1. Ir [Fm-3m], in tension along [100], other stresses relaxed: r²SCAN (remark: past the first instability in r2SCAN) shortest Ir-Ir distance (among the unstrained crystal's neighbours, at the highest stress) 2.59 Å, longest Ir-Ir distance (among the unstrained crystal's neighbours, at the highest stress) 2.98 Å
2. 4H-SiC, F–F defect pair (F_C–Fᵢ), 4H polytype, charge +1, spin 1/2, on the quasi-cubic site of C, about C1 symmetry, nucleus: C with 4 Si at 1.88 to 1.89 Å, 6.52 Å from the atom with the most spin: r2SCAN on HSE06 geometries (remark: probably depends on the cell's size; in a test radical the isotropic part was over 25% off the all-electron value) isotropic ¹³C hyperfine coupling a 17.9 MHz, axial ¹³C hyperfine coupling b (A∥ = a + 2b) 0.80 MHz
3. gas-phase reaction InCl2(NMe2) → InCl(NMe2) + Cl: a collision-limit estimate on CCSD(T)//PBE0-D3(BJ) (remark: not checked against measurements) log10 of an upper bound on the high-pressure rate constant in s⁻¹ (200 °C) -21.0, log10 of an upper bound on the high-pressure rate constant in s⁻¹ (300 °C) -14.1, log10 of an upper bound on the high-pressure rate constant in s⁻¹ (400 °C) -9.3
4. CH₃CH(CH₂)OH adsorbed on the Co (0001) facet: rev-vdW-DF2 shortest bond from adsorbate C to surface Co 2.09 Å, shortest bond from adsorbate O to surface Co 2.11 Å, longest C-C bond length within the adsorbate 1.53 Å, C-O bond length within the adsorbate 1.46 Å
5. a Ga dangling bond (backed by two As and one O) near the interface of Al2O3 on Ga-terminated GaAs(001), 0.5 Å into the GaAs from interface 2, the lower cation-terminated (001) face of GaAs against Al2O3, total charge 0, reaction: Ga-H → bare Ga + H on a nearby anion: r²SCAN (remark: one path at one site in one model; not checked against measurements) forward barrier 1.51 eV, reverse barrier 0.16 eV, reaction energy (final less initial state) 1.35 eV
6. ytterbium-doped tetragonal Hf₀.₅Zr₀.₅O₂ (space group P42/nmc) with Yb on 6.25% of its cation sites and compensating vacancies on 1.56% of its O sites, stress-free, one quasi-random Hf15Zr15Yb2O63 cell: HSE (remark: not checked against measurements) shortest edge of the pseudocubic cell 5.080 Å, middle edge of the pseudocubic cell 5.086 Å, longest edge of the pseudocubic cell 5.171 Å
7. NiSi [Pnma], N bound to the Ni vacancy: RPBE on rescaled r2SCAN geometries (remark: not checked against measurements) log10 of the vacancies per host atom needed to trap half of the N (100 °C) -24.8, log10 of the vacancies per host atom needed to trap half of the N (400 °C) -13.9, log10 of the vacancies per host atom needed to trap half of the N (800 °C) -8.8
8. RhAl [Pm-3m], free-standing 0.63 nm thick (110) film, 3 atomic layers, with 8 Cl atoms/nm² adsorbed in an ordered layer on the top face, 300 K, current along [1-10]: PBEsol on rescaled r2SCAN geometries (remark: not checked against measurements; the adsorbed atoms are so close that they probably repel and overlap) ballistic conductance per width (Fermi level shifted by -0.2 eV) 2.34 G₀/nm, ballistic conductance per width (Fermi level shifted by -0.1 eV) 2.96 G₀/nm, ballistic conductance per width (Fermi level shifted by +0.1 eV) 3.01 G₀/nm, ballistic conductance per width (Fermi level shifted by +0.2 eV) 2.69 G₀/nm
9. HF adsorbed on the Mo (110) facet: rev-vdW-DF2 shortest bond from adsorbate F to surface Mo 2.44 Å, F-H bond length within the adsorbate 0.97 Å
10. reaction Ru(tmm)(CO)3* → Ru(CH2C(CH)CH2)(CO)3* + H* on Ru(0001) precovered with 3.1 tmm per nm², 1.59 nm² cell, tmm: trimethylenemethane: optB88-vdW//rev-vdW-DF2 (remark: the same calculation in rev-vdW-DF2 missed its lab check on clean surfaces' barriers; it binds differently on the clean surface) energy of the transition state less that on the clean surface, both relative to the gas 3.57 eV
11. clean Rh(111), C atom (bonded to 3 H and O) of intact adsorbed SiMe3(OMe), coverage 1.01 per nm²: PBEsol ΔSCF on r2SCAN+rVV10 geometries (remark: not checked against measurements) core-level C 1s binding-energy shift (relative to C bonded to 3 H and O in gaseous SiMe3(OMe), after adding the adsorbate-free surface's work function) -1.02 eV
12. oxidative addition reaction Mo(CO)₅ + Si₂H₆ → Mo(SiH₃)₂(CO)₅ in the gas phase: transition-state theory with Eckart tunneling on PW6B95-D3(BJ)//ωB97X-D3(BJ) (ωB97X-V for some structures) (remark: the same calculation in ωB97M-V missed its lab check on rates; overstated, as the saddle lies below the reactants; may be far slower at low pressure) log10 of the rate constant in cm³ molecule⁻¹ s⁻¹ (100 °C, high-pressure limit) -11.6, log10 of the rate constant in cm³ molecule⁻¹ s⁻¹ (200 °C, high-pressure limit) -12.2, log10 of the rate constant in cm³ molecule⁻¹ s⁻¹ (300 °C, high-pressure limit) -12.5, log10 of the rate constant in cm³ molecule⁻¹ s⁻¹ (400 °C, high-pressure limit) -12.7
13. gaseous Rh(CO)(CNMe)⁻, anion of: carbonyl(methyl isocyanide)rhodium: ωB97M-V//ωB97X-D3(BJ) ground-state spin multiplicity 1
14. SiH2(NEt2)2 adsorbed on bare Si(100), with buckled dimers (p(2×2)), coverage 0.42 per nm², reacted: split into SiC4H12N (on Si) and C4H10N (on Si), 1 Si-N bond opened: r2SCAN+rVV10 (remark: this method missed its lab check; other products may be lower) reactive adsorption energy from the gas (negative if exothermic) -3.21 eV
15. the gas-phase protolysis MoF5 + HCl → MoClF4 + HF: transition-state theory with Eckart tunneling on ωB97M-V//ωB97X-D3(BJ) (remark: this method missed its lab check on rates) log10 of the rate constant in cm³ molecule⁻¹ s⁻¹ (100 °C, high-pressure limit) -14.5, log10 of the rate constant in cm³ molecule⁻¹ s⁻¹ (200 °C, high-pressure limit) -14.3, log10 of the rate constant in cm³ molecule⁻¹ s⁻¹ (300 °C, high-pressure limit) -14.1, log10 of the rate constant in cm³ molecule⁻¹ s⁻¹ (400 °C, high-pressure limit) -13.9
16. the gas-phase dissociative electron attachment e⁻ + BaBr → Ba + Br⁻: r2SCAN-D4//ωB97X-D3(BJ) (remark: not checked against measurements) thermochemical threshold energy at 0 K 1.13 eV
17. gas-phase dissociative ionization e⁻ + SnH2(OMe) → SnH(OMe) + H⁺ + 2 e⁻: B2GP-PLYP-D3(BJ)//ωB97X-D3(BJ) (remark: not checked against measurements) thermochemical threshold energy at 0 K 14.94 eV
18. the aqueous cleavage of the Ge-O bond of GeH(GeH3)2-OH (a cluster model of germanium) by HCl, 3 further explicit waters, etchant at 1 mol/L, its parts already together, associative path: PBE0-D3(BJ)/SMD//B3LYP-D4 (remark: this method missed its lab check; the change with temperature is unreliable) log10 of the Eyring rate per bond in s⁻¹ (80 °C, 1 mol/L of preassociated etchant) 8.2
19. amorphous oxide with a metal composition of In:Ga:Zn = 3:1:2, Zn atom (neighbours O at 1.94, 2.03 and 2.03 Å; H at 1.65 Å; nearest metal In at 3.06 Å; 1.65 Å from the defect) at interstitial H (charge -1; as H on metal; nearest metals Zn at 1.7 Å, Zn at 1.7 Å, In at 3.0 Å, In at 3.2 Å and Ga at 3.3 Å): r²SCAN (remark: not checked against measurements; a learned potential made the glass; the structure isn't a minimum in HSE06; usually not the lowest form at this charge; includes a lasting rearrangement of the glass; without the cell's charged background, about 0.2 eV higher per unit of positive charge; with the core hole its sign may differ) initial-state Zn 1s binding-energy shift (relative to its element's mean in the defect-free film) 0.21 eV, initial-state Zn 1s binding-energy shift (relative to the same atom without the defect) -0.10 eV
20. wurtzite GaN, O–vacancy defect pair (O_N–V_Ga), charge -2, atom: Ga with 1 O at 1.90 Å and 3 N at 1.92 to 1.95 Å, 1.9 Å from the defect: r2SCAN ΔSCF (remark: such values missed their lab check, which had only other elements) core-level Ga 2p binding-energy shift (relative to the perfect crystal) -0.36 eV, initial-state part of the Ga 2p shift (relative to the perfect crystal) -0.47 eV, final-state (screening) part of the Ga 2p shift (relative to the perfect crystal) 0.11 eV
21. amorphous InGaZnO4, In atom (bonded to 5 O; to 6 O without the defect; 2.60 Å from the defect) at an O vacancy (charge +2; the missing O was bonded to 3 In and 1 Ga; nearest metals Ga at 2.2 Å, In at 2.2 Å, In at 2.3 Å, In at 2.6 Å and Ga at 3.4 Å): r²SCAN (remark: not checked against measurements; a learned potential made the glass; without the cell's charged background, about 0.2 eV higher per unit of positive charge; with the core hole its sign may differ) initial-state In 1s binding-energy shift (relative to its element's mean in the defect-free film) 0.52 eV, initial-state In 1s binding-energy shift (relative to the same atom without the defect) 0.49 eV
22. the gas-phase ligand exchange MoF6 + Al(N(CH3)2)3 → Mo(N(CH3)2)F5 + Al(N(CH3)2)2F: transition-state theory with Eckart tunneling on PW6B95-D3(BJ)//ωB97X-D3(BJ) (remark: not checked against measurements; overstated, as the saddle lies below the reactants) log10 of the rate constant in cm³ molecule⁻¹ s⁻¹ (100 °C, high-pressure limit) -10.4, log10 of the rate constant in cm³ molecule⁻¹ s⁻¹ (200 °C, high-pressure limit) -11.2, log10 of the rate constant in cm³ molecule⁻¹ s⁻¹ (300 °C, high-pressure limit) -11.7, log10 of the rate constant in cm³ molecule⁻¹ s⁻¹ (400 °C, high-pressure limit) -12.1
23. the gas-phase dissociative electron attachment e⁻ + MoCl5(NHMe) → MoCl5⁻ + NHMe: B2GP-PLYP-D3(BJ)//ωB97X-D3(BJ) (remark: not checked against measurements) thermochemical threshold energy at 0 K -2.08 eV
24. amorphous In-Ga-Zn oxide (In:Ga:Zn = 1:1:2), O atom (bonded to 2 Ga and 1 Zn; 4.00 Å from the defect) at an O vacancy (charge +2; the missing O was bonded to 2 In and 2 Zn; nearest metals Zn at 1.7 Å, In at 2.6 Å, Ga at 3.0 Å, Zn at 3.1 Å and Zn at 3.2 Å): HSE06 on r2SCAN geometries (remark: such values missed their lab check; a learned potential made the glass; includes a lasting rearrangement of the glass) quadrupole coupling C_Q of ¹⁷O 5.74 MHz
25. AlMe2Cl adsorbed on bare α-Al2O3(0001), coverage 0.73 per nm², intact: r2SCAN+rVV10 deformation energy of the surface 2.24 eV, deformation energy of the adsorbate 3.43 eV, interaction energy of the deformed adsorbate and surface -10.13 eV, nonlocal dispersion term of the adsorption energy -0.45 eV
26. Ir₄Si₅ [P2₁/m], r2SCAN structure, axes b < a < c: LAK + Boltzmann transport with a constant mean free path (remark: the same calculation in r2SCAN missed its lab check; so anisotropic that a polycrystal's value can lie far from the mean) apparent carrier density from the size of the mean Hall coefficient at 295 K 1.40 ×10²² cm⁻³, Hall mobility at 295 K per nm of mean free path 1.53 cm²/(V s)
27. [Ag(CN)₄]3− in water, tetrahedral, singlet, ligand bound by 4 C; ligand, in any protonation state: cyanide: B3LYP-D4/C-PCM with 12 explicit outer waters mean bond length from Ag to the ligand's C 2.244 Å, number of hydrogen bonds donated to the outer waters 0.00, number of hydrogen bonds accepted from the outer waters 10
28. production of SiH₃⁻ plus LaCl₂ by dissociative attachment of a free electron to vapor-phase La(SiH₃)Cl₂: PBE0-D3(BJ)//ωB97X-D3(BJ) (remark: not checked against measurements) thermochemical threshold energy at 0 K 1.00 eV
29. 4-atom molybdenum cluster on the (0001) surface of titanium: GGA-PBEsol (remark: the slab's magnetism may be an artefact; the same calculation in r2SCAN+rVV10 missed its lab check; reactions weren't searched for, so a lower one may exist) energy of a form that breaks surface bonds, relative to the lowest intact form -0.26 eV
30. reaction 4 RuAl(s) + Ru(acac)2(CO)2(g) → 2 Al2O3(s) + 5 Ru(s) + 17/2 C(s) + 7/2 CH4(g), acac: acetylacetonate: optB88-vdW//rev-vdW-DF2 (remark: this method missed its lab check, putting depositions too far uphill) electronic reaction energy -19.44 eV, reaction free energy with each gas at 1 bar (200 °C) -19.98 eV, reaction free energy with each gas at 1 bar (300 °C) -20.04 eV, reaction free energy with each gas at 1 bar (400 °C) -20.08 eV
31. bimolecular gas-phase exchange MoBr₄ + SiH₂Cl₂ → MoBr₃Cl + SiH₂BrCl: ωB97M-V//ωB97X-D3(BJ) (remark: not checked against measurements) activation enthalpy at 298 K (from separated reactants, triplet path) 77.8 kJ/mol
32. amorphous In-Zn oxide (In:Zn = 1:3), O atom (neighbours Zn at 1.95 Å (which has 4 O), Zn at 2.00 Å (4 O), Zn at 2.02 Å (4 O), Zn at 2.12 Å (3 O); 3.7 Å from the defect) at an O vacancy (charge 0; the missing O was bonded to 2 In and 2 Zn; nearest metals In at 1.4 Å, Zn at 2.1 Å, In at 2.7 Å, Zn at 3.2 Å and Zn at 3.3 Å), 1 eV broadening, energy scale calibrated to ZnO's measured peak: LAK with a full core hole on r2SCAN geometries (remark: such values missed their lab check; a learned potential made the glass; includes a lasting rearrangement of the glass) onset of the O K-edge absorption (where the cross-section reaches 0.25 Mb) 531.79 eV, centroid of the O K-edge absorption (over 528 to 548 eV) 538.12 eV, peak energy of the O K-edge absorption (1st of 2 peaks) 535.5 eV, peak energy of the O K-edge absorption (2nd of 2 peaks) 543.7 eV